Calculated properties

CoCuSnBi (space group P3m1) was studied in WC, where its density of states N(E) averaged over approximately EF ± 0.2 eV equals 0.685 states/eV per atom and its Fermi-surface average of vF equals 4.536 10⁵ m/s. LiMoN2 (space group R3m) (+2% equibiaxial strain in (10-10), other strain components zero) was studied in DFT (PBE), where its density of states N(E) averaged over approximately EF ± 0.2 eV equals 0.649 states/eV per atom, its Fermi-surface average of vF equals 2.851 10⁵ m/s, its strain energy Es equals 8.003 meV per atom and its average of the two in-plane principal stresses (tension taken as positive) equals 6.532 GPa. Within DFT (PBEsol), L10 NiFe (space group P4/mmm) (+2% uniaxial strain along [001]) is found to have a density of states N(E) averaged over approximately EF ± 0.2 eV of 0.630 states/eV per atom, a Fermi-surface average of vF of 4.500 10⁵ m/s, a spin polarization ratio near the Fermi energy of -31.18 %, a largest local magnetic moment (spin contribution) of 2.540 Bohr magnetons, a strain energy Es of 2.750 meV per atom and a uniaxial stress σ (positive in tension) of 4.107 GPa. When unstrained Fe0.5Ni0.5 (alloy, Fm-3m) is measured, the ordered moment is 2.6 μB (for Fe, neutron diffraction and magnetometry). Within DFT (PBEsol), Ce3Tl (space group Pm-3m) (ε_biax = +2% in the (001) plane) is found to have a density of states N(E) averaged over approximately EF ± 0.2 eV of 3.335 states/eV per atom, a Fermi-surface average of vF of 1.189 10⁵ m/s, a spin polarization ratio near the Fermi energy of 40.37 %, a largest local magnetic moment (spin contribution) of 0.689 Bohr magnetons, a strain energy Es of 3.373 meV per atom and an average of the two in-plane principal stresses (tension taken as positive) of 1.260 GPa. AgCu2In (space group F-43m) (at 4 GPa) was studied in DFT (PBE), where its density of states N(E) averaged over approximately EF ± 0.2 eV equals 0.270 states/eV per atom and its Fermi-surface average of vF equals 12.81 10⁵ m/s. CoNiB2 (space group P21/m) (uniaxial strain ε = -2.4% along [001]) was studied in revPBE (remark: doubtful: the average over energy may be far from the value at the Fermi level itself, and can even change the other way), where its density of states N(E) averaged over approximately EF ± 0.2 eV equals 0.454 states/eV per atom. Within DFT (PBE), PdHfO3 (space group R-3) (uniaxial strain ε = +2% along [0001]) is found to have a density of states N(E) averaged over approximately EF ± 0.2 eV of 1.067 states/eV per atom, a strain energy Es of 1.806 meV per atom and a uniaxial stress σ (positive in tension) of 2.334 GPa. Within DFT (PBEsol), ordered W0.5Mo0.5Ni (space group Pmm2) (ε_biax = -0.8% in the (100) plane) is found to have a density of states N(E) averaged over approximately EF ± 0.2 eV of 0.850 states/eV per atom, a strain energy Es of 2.559 meV per atom and an average of the two in-plane principal stresses (tension taken as positive) of -3.873 GPa.